Task: estimate the r2SCAN meta-GGA result for monoclinic Pt8InAl2 (C2/m, #12).
Answer: electrons per atom (filled shells, Pt 5d) 9.0, band centre from the Fermi level (filled shells, Pt 5d) -3.40 eV, electrons per atom (filled shells, In 5s) 1.1, band centre from the Fermi level (filled shells, In 5s) -6.89 eV, electrons per atom (filled shells, In 5p) 2.2 and band centre from the Fermi level (filled shells, In 5p) -4.43 eV

Q: What does r2SCAN meta-GGA give for BaPd(SeO3)2 (C2/c)?
A: The electrons per atom (filled shells, O 2p) is 4.9 and the band centre from the valence band top (filled shells, O 2p) is -3.63 eV.

Task: estimate the r2SCAN meta-GGA result for triclinic MgGa4Sn (P-1, #2).
Answer: electrons per atom (filled shells, Ga 4s) 1.2, band centre from the Fermi level (filled shells, Ga 4s) -6.15 eV, electrons per atom (filled shells, Ga 4p) 2.2, band centre from the Fermi level (filled shells, Ga 4p) -3.69 eV, electrons per atom (filled shells, Sn 5s) 1.5 and band centre from the Fermi level (filled shells, Sn 5s) -6.71 eV

Q: What does r2SCAN meta-GGA give for hexagonal MoGa5 (P6322, #182)?
A: The electrons per atom (filled shells, Mo 4d) is 5.6, the band centre from the Fermi level (filled shells, Mo 4d) is -2.16 eV, the electrons per atom (filled shells, Ga 4s) is 1.0, the band centre from the Fermi level (filled shells, Ga 4s) is -6.28 eV, the electrons per atom (filled shells, Ga 4p) is 1.9 and the band centre from the Fermi level (filled shells, Ga 4p) is -4.64 eV.

Task: estimate the r2SCAN+rVV10 result for triclinic C18H28N2O2 (P-1, #2).
Answer: electrons per atom (filled shells, C 2p) 2.9, band centre from the valence band top (filled shells, C 2p) -5.51 eV, electrons per atom (filled shells, H 1s) 0.7, band centre from the valence band top (filled shells, H 1s) -5.83 eV, electrons per atom (filled shells, O 2p) 4.7 and band centre from the valence band top (filled shells, O 2p) -5.07 eV

Q: What does r2SCAN+rVV10 give for C8H12N2S4 (P21/c)?
A: The electrons per atom (filled shells, C 2p) is 2.8, the band centre from the valence band top (filled shells, C 2p) is -5.22 eV, the electrons per atom (filled shells, H 1s) is 0.7, the band centre from the valence band top (filled shells, H 1s) is -5.51 eV, the electrons per atom (filled shells, N 2p) is 3.6 and the band centre from the valence band top (filled shells, N 2p) is -3.25 eV.

Q: What does r2SCAN meta-GGA give for monoclinic RbBi2(SeO3)F5 (P21/c, #14)?
A: The electrons per atom (filled shells, Se 4p) is 2.1, the band centre from the valence band top (filled shells, Se 4p) is -4.89 eV, the electrons per atom (filled shells, O 2p) is 4.9, the band centre from the valence band top (filled shells, O 2p) is -2.86 eV, the electrons per atom (filled shells, F 2p) is 5.7 and the band centre from the valence band top (filled shells, F 2p) is -3.19 eV.

Task: estimate the r2SCAN meta-GGA result for orthorhombic In2SnS4 (Cmcm, #63).
Answer: electrons per atom (filled shells, S 3p) 4.7 and band centre from the valence band top (filled shells, S 3p) -2.91 eV

Q: What does r2SCAN meta-GGA give for rhombohedral CeZnPN (R-3m, #166)?
A: The electrons per atom (filled shells, Ce 5d) is 1.9, the band centre from the valence band top (filled shells, Ce 5d) is -3.13 eV, the electrons per atom (filled shells, Ce 4f) is 1.0, the band centre from the valence band top (filled shells, Ce 4f) is -1.46 eV, the electrons per atom (filled shells, Zn 3d) is 10 and the band centre from the valence band top (filled shells, Zn 3d) is -7.10 eV.

Q: What does r2SCAN meta-GGA give for Ba2CuZn2 (C2/m)?
A: The electrons per atom (filled shells, Ba 5p) is 6.0, the band centre from the Fermi level (filled shells, Ba 5p) is -14.15 eV, the electrons per atom (filled shells, Cu 3d) is 9.9, the band centre from the Fermi level (filled shells, Cu 3d) is -2.96 eV, the electrons per atom (filled shells, Zn 3d) is 10 and the band centre from the Fermi level (filled shells, Zn 3d) is -7.42 eV.

Q: What does r2SCAN meta-GGA give for monoclinic Ga4SiO8 (C2/m, #12)?
A: The electrons per atom (filled shells, Ga 4s) is 0.5, the band centre from the valence band top (filled shells, Ga 4s) is -6.10 eV, the electrons per atom (filled shells, Ga 4p) is 0.7, the band centre from the valence band top (filled shells, Ga 4p) is -3.90 eV, the electrons per atom (filled shells, Si 3p) is 0.9 and the band centre from the valence band top (filled shells, Si 3p) is -4.86 eV.

Task: estimate the r2SCAN+rVV10 result for orthorhombic BaPdBi2 (Cmcm, #63).
Answer: electrons per atom (filled shells, Bi 6p) 3.7 and band centre from the Fermi level (filled shells, Bi 6p) -2.72 eV

Q: What does r2SCAN+U give for rhombohedral KAg2PuCl6 (R-3, #148)?
A: The electrons per atom (filled shells, K 3p) is 6.0, the band centre from the valence band top (filled shells, K 3p) is -12.68 eV, the electrons per atom (filled shells, Ag 4d) is 9.9, the band centre from the valence band top (filled shells, Ag 4d) is -2.11 eV, the electrons per atom (filled shells, Pu 6d) is 1.8 and the electrons per atom (filled shells, Pu 5f) is 5.2.

Task: estimate the r2SCAN meta-GGA result for tetragonal Mg3AgGa2 (P4/mmm, #123).
Answer: electrons per atom (filled shells, Ag 4d) 9.9, band centre from the Fermi level (filled shells, Ag 4d) -5.54 eV, electrons per atom (filled shells, Ga 4s) 1.6, band centre from the Fermi level (filled shells, Ga 4s) -5.97 eV, electrons per atom (filled shells, Ga 4p) 2.9 and band centre from the Fermi level (filled shells, Ga 4p) -2.98 eV

Task: estimate the r2SCAN meta-GGA result for Bi2InO4Br (P4/mmm).
Answer: electrons per atom (filled shells, Bi 6s) 1.7, band centre from the valence band top (filled shells, Bi 6s) -8.51 eV, electrons per atom (filled shells, Bi 6p) 1.5, band centre from the valence band top (filled shells, Bi 6p) -3.54 eV, electrons per atom (filled shells, In 5s) 0.6 and band centre from the valence band top (filled shells, In 5s) -5.16 eV

Q: What does r2SCAN meta-GGA give for cubic TiV2Rh (F-43m, #216)?
A: The electrons per atom (filled shells, Ti 3d) is 2.9, the band centre from the Fermi level (filled shells, Ti 3d) is -2.00 eV, the electrons per atom (filled shells, V 3d) is 3.9, the band centre from the Fermi level (filled shells, V 3d) is -1.54 eV, the electrons per atom (filled shells, Rh 4d) is 8.2 and the band centre from the Fermi level (filled shells, Rh 4d) is -3.64 eV.

Task: estimate the r2SCAN meta-GGA result for monoclinic TaPt8Al2 (C2/m, #12).
Answer: electrons per atom (filled shells, Ta 5d) 3.7, band centre from the Fermi level (filled shells, Ta 5d) -3.63 eV, electrons per atom (filled shells, Pt 5d) 9.0, band centre from the Fermi level (filled shells, Pt 5d) -3.58 eV, electrons per atom (filled shells, Al 3p) 2.2 and band centre from the Fermi level (filled shells, Al 3p) -4.79 eV

Task: estimate the r2SCAN meta-GGA result for orthorhombic NbRhPt4 (Cmmm, #65).
Answer: electrons per atom (filled shells, Nb 4d) 4.0, band centre from the Fermi level (filled shells, Nb 4d) -3.89 eV, electrons per atom (filled shells, Rh 4d) 8.2, band centre from the Fermi level (filled shells, Rh 4d) -3.10 eV, electrons per atom (filled shells, Pt 5d) 8.9 and band centre from the Fermi level (filled shells, Pt 5d) -3.76 eV

Q: What does r2SCAN+rVV10 give for Ba2MgCl6 (P21/c)?
A: The electrons per atom (filled shells, Ba 5p) is 6.0, the band centre from the valence band top (filled shells, Ba 5p) is -10.44 eV, the electrons per atom (filled shells, Cl 3p) is 5.8 and the band centre from the valence band top (filled shells, Cl 3p) is -1.19 eV.

Task: estimate the r2SCAN+rVV10 result for monoclinic Ag3Sn4Se8 (C2/m, #12).
Answer: electrons per atom (filled shells, Ag 4d) 9.8, band centre from the Fermi level (filled shells, Ag 4d) -3.99 eV, electrons per atom (filled shells, Sn 5s) 1.6, band centre from the Fermi level (filled shells, Sn 5s) -6.94 eV, electrons per atom (filled shells, Sn 5p) 1.9 and electrons per atom (filled shells, Se 4p) 4.6

Q: What does r2SCAN meta-GGA give for orthorhombic CaPt5Si3 (Cmcm, #63)?
A: The electrons per atom (filled shells, Pt 5d) is 9.0, the band centre from the Fermi level (filled shells, Pt 5d) is -4.06 eV, the electrons per atom (filled shells, Si 3p) is 2.9 and the band centre from the Fermi level (filled shells, Si 3p) is -4.58 eV.

Q: What does r2SCAN meta-GGA give for HfAgZn2 (Cmcm)?
A: The electrons per atom (filled shells, Hf 5d) is 3.5, the band centre from the Fermi level (filled shells, Hf 5d) is -1.85 eV, the electrons per atom (filled shells, Ag 4d) is 9.7, the band centre from the Fermi level (filled shells, Ag 4d) is -5.43 eV, the electrons per atom (filled shells, Zn 3d) is 9.9 and the band centre from the Fermi level (filled shells, Zn 3d) is -7.37 eV.

Task: estimate the r2SCAN meta-GGA result for L21 Ni2CuSn.
Answer: electrons per atom (filled shells, Sn 5p) 3.2 and band centre from the Fermi level (filled shells, Sn 5p) -4.38 eV

Task: estimate the r2SCAN meta-GGA result for Ge4Se3S (Pmn21).
Answer: electrons per atom (filled shells, Ge 4s) 1.9, band centre from the valence band top (filled shells, Ge 4s) -7.05 eV, electrons per atom (filled shells, Ge 4p) 1.9, electrons per atom (filled shells, Se 4p) 4.3, band centre from the valence band top (filled shells, Se 4p) -3.39 eV and electrons per atom (filled shells, S 3p) 4.5